DFT results

crystal & space group & system & method & result & experiment \\
\hline
Zr6RuSn2 & P-62m & - & r2SCAN & enthalpy of formation -0.51 eV per atom & - \\
Au2 Ge2 Sr1 & I4/mmm, no. 139 & - & r2SCAN & enthalpy of formation -0.45 eV per atom & - \\
CrB$_{2}$ (chromium diboride) & R$\bar{3}$m, no. 166 & - & r2SCAN & enthalpy of formation -0.34 eV per atom & CrB2 (P6/mmm): formation enthalpy -130 kJ/mol (298 K) \\
LaOsIrSi & Cmcm & - & r2SCAN & mass density 11.84 g/cm^3; E$_{hull}$ (compound itself excluded from the hull) 77 meV/atom; E$_{coh}$ 6.71 eV per atom; density of states at the Fermi level 0.47 per eV per atom & - \\
La1 Ni1 Pt4 & P$\bar{6}$m2, no. 187 & - & PBE & magnetization M 0.00 μB per atom & - \\
As2 Ge5 Zn1 & P$\bar{4}$m2, no. 115 & - & r²SCAN+rVV10 & mean atomic volume 22.5 Å³/atom & - \\
C2 Ca1 Li1 N1 & Cm, no. 8 & - & PBEsol & mean atomic volume 12.2 Å³/atom & - \\
double perovskite Sr$_{2}$MnReO$_{6}$ & - & - & r²SCAN+U & magnetization M 0.40 μB per atom & saturation moment per atom 0.28 μB (double perovskite, 4.2 K, at 5 T) \\
Cl2 Te18 & C2, no. 5 & - & r²SCAN+D4 & mean atomic volume 34.4 Å³/atom & - \\
Ag3 Gd1 Li6 & C2/m, no. 12 & - & r2SCAN & enthalpy of formation -0.11 eV per atom & - \\
In3 Ir2 Sr1 & P6/mmm, no. 191 & nonmagnetic calculation & r2SCAN & calculated E$_{gap}$ 0.00 eV & - \\
Na3MgNbO5 & P2/c & - & HSE06 & calculated smallest direct gap 4.53 eV & - \\
Co3 Fe1 Lu1 Sc3 & R$\bar{3}$m, no. 166 & - & r2SCAN & magnetization M 0.31 μB per atom & - \\
AgMnCrO4 & Imma & - & r²SCAN+U & magnetization M 0.86 μB per atom & - \\
Ba2 Ga1 Si3 & P6/mmm, no. 191 & - & r2SCAN & mean atomic volume 25.8 Å³/atom & - \\
Ca3 Ir3 La2 O12 & P$\bar{6}$2m, no. 189 & - & PBE & largest atom-resolved magnetic moment 0.42 μ_B; J$_{s}$ 0.03 T; magnitude of the spin polarization at the Fermi level 4 %; ferromagnetic stabilization energy relative to the lowest competing magnetic order -2.2 meV per magnetic atom & - \\